When the gas-phase reaction GaI3 + HF → GaFI2 + HI is calculated with ωB97M-V//PBE0-D3(BJ) (remark: not checked against measurements; the saddle lies below the separated products; the barrier from the reactants' complex may be much higher), the activation enthalpy at 298 K (one step, from separated reactants) is 34.5 kJ/mol, the Gibbs energy of activation at 298 K and 1 bar (one step, from separated reactants) is 74 kJ/mol, the Gibbs energy of activation at 500 K and 1 bar (one step, from separated reactants) is 101 kJ/mol and the Gibbs energy of activation at 700 K and 1 bar (one step, from separated reactants) is 128 kJ/mol.
When the gas-phase abstraction Ir(MeCp)(cod) + H → Ir(cyclo[C(CH2)CHCHCHCH])(cod) + H2 (cod: 1,5-cyclooctadiene) is calculated with r2SCAN-D4//ωB97X-D3(BJ) (remark: the same calculation in ωB97M-V missed its lab check on activation energies), the activation enthalpy at 298 K (from separated reactants, doublet path) is -3.8 kJ/mol.
We ran ωB97M(2)//PBE0-D3(BJ) on the gas-phase reaction SiPh(OMe)3 + HF → SiF(OMe)3 + C6H6 (remark: not checked against measurements; the barrier from the reactants' complex may be much higher) and found that its activation enthalpy at 298 K (one step, from separated reactants) is 122.8 kJ/mol.
We ran ωB97M(2)//PBE0-D3(BJ) on the gas-phase reaction Al(MeCp)(CH3)2 → AlH(CH3)2 + cyclo[C(CH2)CHCHCHCH] (remark: the same calculation in ωB97M-V missed its lab check on main-group barriers; the saddle lies below the separated products; a bond opens before this saddle, over an unknown barrier) and found that its activation enthalpy at 298 K (one step) is 188.4 kJ/mol.
When the gas-phase reaction AsH2(iPr) → AsH3 + propene is calculated with ωB97M-V//PBE0-D3(BJ) (remark: not checked against measurements), the activation enthalpy at 298 K (one step) is 267.8 kJ/mol, the Gibbs energy of activation at 298 K and 1 bar (one step) is 267 kJ/mol, the Gibbs energy of activation at 500 K and 1 bar (one step) is 266 kJ/mol and the Gibbs energy of activation at 700 K and 1 bar (one step) is 265 kJ/mol.
When the gas-phase reaction La(iPrCp)3 + NH3 → La(iPrCp)2(NH2) + iPrCpH is calculated with ωB97M(2)//PBE0-D3(BJ) (remark: not checked against measurements; the saddle lies below the separated products; the barrier from the reactants' complex may be much higher), the activation enthalpy at 298 K (one step, from separated reactants) is 96.8 kJ/mol.
When the gas-phase reaction Sn(tBu)Cl3 → SnHCl3 + Me2C=CH2 is calculated with r2SCAN-D4//PBE0-D3(BJ) (remark: not checked against measurements), the activation enthalpy at 298 K (one step) is 300.5 kJ/mol.
When the ligand redistribution MoO<sub>2</sub>Br<sub>2</sub>(g) + AlH<sub>3</sub>(g) → MoH(O)<sub>2</sub>Br(g) + AlH<sub>2</sub>Br(g) is calculated with PBE0-D3(BJ)//ωB97X-D3(BJ) (remark: not checked against measurements; the saddle lies below the separated products), the activation enthalpy at 298 K (from separated reactants, singlet path) is -74.1 kJ/mol.
We ran r2SCAN-D4//PBE0-D3(BJ) on the gas-phase reaction CH3CH(CH3)NH2 → CH3CHCH2 + NH3 (remark: the same calculation in ωB97M-V missed its lab check on main-group barriers) and found that its activation enthalpy at 298 K (one step) is 275.6 kJ/mol.
When the gas-phase reaction WHCl4 → WCl3 + HCl is calculated with PBE0-D3(BJ) (remark: not checked against measurements; the products need a change of spin), the activation enthalpy at 298 K (one step) is 180.2 kJ/mol and the activation entropy at 298 K and 1 bar (one step) is 22 J/(mol K).
When the gas-phase reaction Hf(NMe2)3(NiPr2) → Hf(NHiPr)(NMe2)3 + propene is calculated with ωB97M(2)//PBE0-D3(BJ) (remark: not checked against measurements), the activation enthalpy at 298 K (one step) is 283.7 kJ/mol.
We ran PW6B95-D3(BJ)//ωB97X-D3(BJ) on the gas-phase reaction HfCl4 + cyclo[OSiH2OSiH2OSiH2] → Hf(OSiH2OSiH2OSiH2Cl)Cl3 (second reactant: a molecular model of a siloxane ring of three Si; surface modeled: silica) (remark: not checked against measurements) and found that its activation enthalpy at 298 K (from separated reactants, singlet path) is 37.2 kJ/mol.
We ran PBE0-D3(BJ) on the gas-phase reaction Si(OH)(OtBu)3 + NH3 → Si(NH2)(OH)(OtBu)2 + tBuOH (remark: not checked against measurements; the barrier from the reactants' complex may be much higher) and found that its activation enthalpy at 298 K (one step, from separated reactants) is 118.0 kJ/mol and its activation entropy at 298 K and 1 bar (one step, from separated reactants) is -168 J/(mol K).
We ran RPBE//PBE0-D3(BJ) on the gas-phase reaction SiF(CH3)3 → Si(CH2)(CH3)2 + HF (remark: the same calculation in ωB97M-V missed its lab check on main-group barriers; the saddle lies below the separated products) and found that its activation enthalpy at 298 K (one step) is 307.5 kJ/mol.
When the gas-phase reaction TaF4(NEt2) → TaF4(NHEt) + C2H4 is calculated with ωB97M-V//PBE0-D3(BJ) (remark: not checked against measurements), the activation enthalpy at 298 K (one step) is 290.4 kJ/mol, the Gibbs energy of activation at 298 K and 1 bar (one step) is 287 kJ/mol, the Gibbs energy of activation at 500 K and 1 bar (one step) is 284 kJ/mol and the Gibbs energy of activation at 700 K and 1 bar (one step) is 281 kJ/mol.
When the gas-phase reaction C6H5NH2 + Si(NH2)4 → NH3 + Si(NH2)3(NHC6H5) (second reactant: a molecular model of an amino group; surface modeled: silicon nitride) is calculated with PW6B95-D3(BJ)//ωB97X-D3(BJ) (remark: not checked against measurements), the activation enthalpy at 298 K (from separated reactants, singlet path) is 111.9 kJ/mol.
We ran ωB97M-V//PBE0-D3(BJ) on the gas-phase reaction Zr(NHMe)(NMe2)3 → ZrH(NMe2)3 + HN=CH2 (remark: not checked against measurements; the saddle lies below the separated products) and found that its activation enthalpy at 298 K (one step) is 169.8 kJ/mol, its Gibbs energy of activation at 298 K and 1 bar (one step) is 176 kJ/mol, its Gibbs energy of activation at 500 K and 1 bar (one step) is 178 kJ/mol and its Gibbs energy of activation at 700 K and 1 bar (one step) is 181 kJ/mol.
We ran CCSD(T)//PBE0-D3(BJ) on the gas-phase reaction Hacac → CH3C(O)CHCCH2 + H2O (Hacac: acetylacetone (enol)) (remark: the same calculation in ωB97M-V missed its lab check on main-group barriers) and found that its activation enthalpy at 298 K (one step) is 378.1 kJ/mol.
When the gas-phase reaction MoO2Br2 + SiF(OH)(OSiH3)2 → MoO2(OSiF(OSiH3)2)Br + HBr (second reactant: a molecular model of a silanol beside a fluoride; surface modeled: silica) is calculated with r2SCAN-D4//ωB97X-D3(BJ) (remark: not checked against measurements), the activation enthalpy at 298 K (from separated reactants, singlet path) is 29.0 kJ/mol.
When the gas-phase reaction AlHI2 → AlI + HI is calculated with r2SCAN-D4//PBE0-D3(BJ) (remark: the same calculation in ωB97M-V missed its lab check on main-group barriers), the activation enthalpy at 298 K (one step) is 222.6 kJ/mol.
When the ligand redistribution BBr<sub>3</sub>(g) + Al(CH<sub>3</sub>)<sub>3</sub>(g) → BBr<sub>2</sub>CH<sub>3</sub>(g) + Al(CH<sub>3</sub>)<sub>2</sub>Br(g) is calculated with PW6B95-D3(BJ)//ωB97X-D3(BJ) (remark: not checked against measurements), the activation enthalpy at 298 K (from separated reactants, singlet path) is -2.2 kJ/mol.
We ran ωB97M-V//PBE0-D3(BJ) on the gas-phase reaction TaCl4(NHiPr) → TaHCl4 + HN=CMe2 (remark: not checked against measurements; the saddle lies below the separated products) and found that its activation enthalpy at 298 K (one step) is 149.4 kJ/mol, its Gibbs energy of activation at 298 K and 1 bar (one step) is 153 kJ/mol, its Gibbs energy of activation at 500 K and 1 bar (one step) is 154 kJ/mol and its Gibbs energy of activation at 700 K and 1 bar (one step) is 156 kJ/mol.
When B(CH<sub>3</sub>)<sub>3</sub> + Si<sub>2</sub>H<sub>6</sub> → CH<sub>3</sub>B(CH<sub>3</sub>)SiH<sub>3</sub> + SiH<sub>3</sub>CH<sub>3</sub> (silylation, gas phase) is calculated with r2SCAN-D4//ωB97X-D3(BJ) (remark: not checked against measurements), the activation enthalpy at 298 K (from separated reactants, singlet path) is 156.6 kJ/mol.
We ran r2SCAN-D4//PBE0-D3(BJ) on the gas-phase reaction SiMe3Cl + H2O → SiMe3(OH) + HCl (remark: not checked against measurements; the barrier from the reactants' complex may be much higher) and found that its activation enthalpy at 298 K (one step, from separated reactants) is 96.9 kJ/mol.
We ran r2SCAN-D4//PBE0-D3(BJ) on the gas-phase reaction Ti(NMe2)4 + H2O → Ti(NMe2)3(OH) + HNMe2 (remark: not checked against measurements; the barrier from the reactants' complex may be much higher) and found that its activation enthalpy at 298 K (one step, from separated reactants) is -7.1 kJ/mol.
When the gas-phase reaction AlH2(Me-amd) → AlH(CH3NC(CH2)NCH3) + H2 (Me-amd: N,N'-dimethylacetamidinate) is calculated with ωB97M(2)//PBE0-D3(BJ) (remark: the same calculation in ωB97M-V missed its lab check on main-group barriers), the activation enthalpy at 298 K (one step) is 215.7 kJ/mol.
When the insertion Si(CH<sub>3</sub>)<sub>4</sub>(g) + SiH<sub>2</sub>(g) → CH<sub>3</sub>SiH<sub>2</sub>Si(CH<sub>3</sub>)<sub>2</sub>CH<sub>3</sub>(g) is calculated with ωB97M-V//ωB97X-D3(BJ) (remark: this method missed its lab check on activation energies), the activation enthalpy at 298 K (from separated reactants, singlet path) is 43.4 kJ/mol.
We ran r2SCAN-D4//PBE0-D3(BJ) on the gas-phase reaction Al(CH3)F2 → AlF + CH3F (remark: the same calculation in ωB97M-V missed its lab check on main-group barriers; the program warned about an electronic state) and found that its activation enthalpy at 298 K (one step) is 420.4 kJ/mol.
When the gas-phase reaction ZrEt4 + H2O → ZrEt3(OH) + C2H6 is calculated with r2SCAN-D4//PBE0-D3(BJ) (remark: not checked against measurements; the reactants first form a complex; the barrier from the reactants' complex may be much higher), the activation enthalpy at 298 K (one step, from separated reactants) is -33.4 kJ/mol.
When the oxidative addition MoCl<sub>4</sub>(g) + H<sub>2</sub>O(g) → MoH(OH)Cl<sub>4</sub>(g) is calculated with r2SCAN-D4//ωB97X-D3(BJ) (remark: the same calculation in ωB97M-V missed its lab check on activation energies), the activation enthalpy at 298 K (from separated reactants, triplet path) is 240.3 kJ/mol.
When the gas-phase reaction Sn(NEt2)2 → Sn(NHEt)(NEt2) + C2H4 is calculated with ωB97M-V//PBE0-D3(BJ) (remark: not checked against measurements), the activation enthalpy at 298 K (one step) is 255.0 kJ/mol, the Gibbs energy of activation at 298 K and 1 bar (one step) is 256 kJ/mol, the Gibbs energy of activation at 500 K and 1 bar (one step) is 256 kJ/mol and the Gibbs energy of activation at 700 K and 1 bar (one step) is 255 kJ/mol.
We ran r2SCAN-D4//PBE0-D3(BJ) on the gas-phase reaction TaCl4(OEt) → TaCl4(OH) + C2H4 (remark: not checked against measurements) and found that its activation enthalpy at 298 K (one step) is 197.1 kJ/mol.